Q: What does r²SCAN+U and HSE06 give for Ca2NiSbO6 (P-1)?
A: The clamped-ion dielectric permittivity ε(∞) is 5.10, the ionic dielectric constant ε_ion is 10.3, the refractive index is 2.26, the birefringence Δn is 0.250, the reflectance in the transparent region below the gap is 0.149 and the high-frequency polarizability α∞ is 15.7 Å³ per formula unit.